Crystal	Symmetry	Method	Result
monoclinic TaLi5O5	C2/c	r2SCAN	average Bader volume of Li 3.1 Å3; average Bader volume of Ta 10.6 Å3; average Bader volume of O 17.3 Å3
orthorhombic Al5PdCoSr	Imm2	r2SCAN	formation energy from the elements -0.49 eV atom⁻¹